{"formula": "Hf3C2N", "sg": "Immm", "xc": "PET-OMat-S (machine-learned potential)", "shear modulus (VRH average) [GPa]": 178.6, "Young's modulus (Voigt–Reuss–Hill average) [GPa]": 431.8, "highest phonon frequency at q = 0 for the cell used in the calculation [cm^-1]": 635.5, "alloy formation enthalpy from the Fm-3m parent compounds HfN and HfC [meV/atom]": -71.92, "VRH Poisson's ratio": 0.209, "longitudinal sound velocity vl (polycrystalline) [km s⁻¹]": 6.120}
{"formula": "(11-20)-oriented MoSiC2 surface", "sg": "R3m", "case": "7.8-Å-thick slab", "xc": "GGA-PBE", "surface energy γ [J m-2]": 1.82}
{"formula": "Cs2SnBrClI4", "sg": "I4mm", "xc": "GGA-PBE", "remark": "doubtful: the gap is so narrow that the bands may be inverted", "harmonic average of the effective mass of holes over crystal directions [mₑ]": 0.848}
{"formula": "WMoSTe3", "sg": "P3m1", "case": "V substituting for Mo, 1 in 4", "xc": "MACE-MPA-0 (machine-learned potential)", "remark": "doubtful: it includes the strain energy of another functional's geometry", "ΔE_sub [eV]": 0.29}